Si2CO6 [C2], neutral Si vacancy, 36-atom cell, from the pure elements; PBEsol; defect formation energy 14.77 eV
Sn3PtSe8 [C2/m]; GLLB-SC; calculated smallest direct gap 1.266 eV
Au2S [Pn-3m], bismuth incorporated on the sulfur sublattice, sublattice concentration 1/8; LDA (remark: doubtful: the moment doesn't fit the electron count, so bands are partly filled on this k-mesh); net spin moment of the cell 0.781 μB; largest spin moment on one atom 0.203 μB
ordered Sb2Se1.5Te1.5 [P2/m], nanosheet, 1-layer; r2SCAN+rVV10; mean distance to the nearest neighbour 2.866 Å; height between the outermost atoms 7.597 Å; lattice constant a 4.142 Å; lattice constant b 7.126 Å
CoCu (11-20) surface [P-6m2], 7.4 Å thick film; RPBE; net moment 0.82 μB/atom
MoVS4 [P-6m2], neutral vanadium vacancy, cell size N_atoms = 24; PBE+D3(BJ); density of states within about 0.4 eV of the Fermi level 0.297 states/eV per atom
TaNb2WO8 [Cmm2], antimony incorporated on the niobium sublattice (site 2 of 2), 12.5% Sb-doped; PBEsol; density of states within about 0.4 eV of the Fermi level 0.364 states/eV per atom
LaAuSb2 [P4/nmm]; LDA; density of states within about 0.2 eV of the Fermi level 0.290 states/eV per atom
MnP-type PdGe [Pnma], (100) surface, 8.6 Å film; PBE; density of states within about 0.2 eV of the Fermi level 0.377 states/eV per atom
B2 CoGa [Pm-3m], (110) surface, 8.2 Å film; PBE; mean distance to the nearest neighbour 2.463 Å; distance between the film's outermost nuclei 6.501 Å; shortest distance between two atoms 2.424 Å
C49 ZrSi2 (001) surface, 9.2 Å thick film; PBE; surface energy 1.51 J/m2
diamond-cubic Ge [Fd-3m]; optB86b-vdW; Poisson's ratio (Hill average) 0.220; longitudinal speed of sound in a polycrystal 4.811 km/s; transverse speed of sound in a polycrystal 2.882 km/s; elastic Debye temperature 329.4 K; vs experimental value: Poisson's ratio = 0.278 (diamond cubic, 125 to 375 K), longitudinal speed of sound = 5.18 km/s (293 K), transverse speed of sound = 3.207 km/s (cubic, 0 K), Debye temperature = 362 K (below 4 K)